Calculated properties

Compound	Space group	Case	Theory	Remark	Result	lab value
Pt3Si8Ta5	Pm, monoclinic	+2.25% biaxial strain in the (001) plane, other dimensions held	WC	-	DOS within ~0.4 eV of EF 0.443 states/eV per atom	-
Al3NPAs	P3m1	-1.6% biaxial strain in the (0001) plane	PBEsol	-	atomic volume 17.2 A^3/atom	-
Pt	Fm-3m, cubic	-	r2SCAN	-	DOS within ~0.2 eV of EF 1.748 states/eV per atom; average electron speed at the Fermi level 4.364 10⁵ m/s; shear modulus (VRH average) 51.97 GPa; VRH-averaged elastic modulus E 146.7 GPa; C11 333.4 GPa; C12 245.1 GPa	shear modulus 60.9 GPa (annealed), Young's modulus 173 GPa (fcc), C11 346.7 GPa (fcc, 298 K), C12 251 GPa (cubic, single crystal, 298 K)
Cl4CoLi2	Cmmm, orthorhombic	-1.5% biaxial strain in the (001) plane	PBE	-	atomic volume 19.0 A^3/atom	-
Al4Bi2PSb	Pmm2, orthorhombic	-	PBEsol	-	enthalpy of formation -0.05 eV/atom	-
BiCl12Cs4Ta	R-3m, rhombohedral	-	MACE-MPA-0 (machine-learned potential)	doubtful: it relaxed to a cell whose proportions differ from the given one's by over 8%	lowest ω_opt(Γ) (< 0 if imaginary) -26.95 cm-1	-
F7K2Mn2Rb	I4/mmm, tetragonal	+1.5% biaxial strain in the (001) plane, other dimensions held	PBE	not the ground state	theoretical band gap 1.68 eV	-
O4SiTi	P2, monoclinic	+3% shear strain between [100] and [001]	WC	-	theoretical band gap 3.98 eV	-
L12 PdPt3	-	-	PBEsol	without LO-TO splitting	highest optical phonon frequency at Γ 211 cm-1	-
MoS4Sn	P-6m2, hexagonal	-	r2SCAN+rVV10	doubtful: the gap is so narrow that the bands may be inverted	hole effective mass (harmonic mean over directions) 0.941 m0	-
CsCl-type LuHg	Pm-3m	-	SCAN	-	DOS within ~0.2 eV of EF 0.483 states/eV per atom; average electron speed at the Fermi level 7.413 10⁵ m/s	-
CoCrO6Y2	P-6m2, hexagonal	-	MACE-MPA-0 (machine-learned potential)	without LO-TO splitting	highest optical phonon frequency at Γ 720 cm-1	-